Calculations on the initial uptake of Mo(CO)6 after the inhibitor benzenethiol (100 Pa; a full layer wherever it stays) on pristine Mo(110) compared with an amorphous Si₃N₄ surface carrying 4.3 NH₂ and 4.3 NH groups per nm² (10 Pa precursor partial pressure) with transition-state theory on optB88-vdW//r2SCAN+rVV10 (no better than guessing on published processes) (remark: r2SCAN+rVV10 missed its lab check on sticking probabilities; first steps on ideal surfaces, not a film's selectivity; one patch of a glass that a learned potential made; the slab has a lower form; this approach missed its lab check on selectivity; uptake on Mo(110) may be too high) yield a log10 uptake rate on Mo(110) minus log10 uptake rate on Si₃N₄ at 150 °C of 2.7, a log10 uptake rate on Mo(110) minus log10 uptake rate on Si₃N₄ at 250 °C of 1.6 and a log10 uptake rate on Mo(110) minus log10 uptake rate on Si₃N₄ at 350 °C of 14.1.